DFT results

r2SCAN on HSE06 geometries run on polar orthorhombic HfO2 (space group Pca21), pair made of N on the O site and F on the O site, charge -1, spin 1/2, on the O site with 3 Hf at a mean 2.10 Å and the O site with 4 Hf at a mean 2.18 Å, about C1 symmetry, nucleus: Hf with 7 O at 2.06 to 2.25 Å, 3.15 Å from the atom with the most spin (remark: this charge is never the stable one; the electron may be partly the host's own) finished: Voronoi atomic spin population ρ = 0.223 electrons